Simulation summary

SiGe (space group P3m1), at 4 GPa by Tersoff (force field) → atomic volume 20.4 A^3/atom
lanthanum palladium germanide LaPd2Ge2 (space group I4/mmm, no. 139), +2% uniaxial strain along [100] by PBE → atomic volume 20.3 A^3/atom
palladium nickel phosphide PdNiP (space group P-62m, no. 189) by TPSS → atomic volume 12.4 A^3/atom
lanthanum yttriate (space group Pnma, no. 62) by CHGNet 0.3.0 (machine-learned potential) → atomic volume 15.6 A^3/atom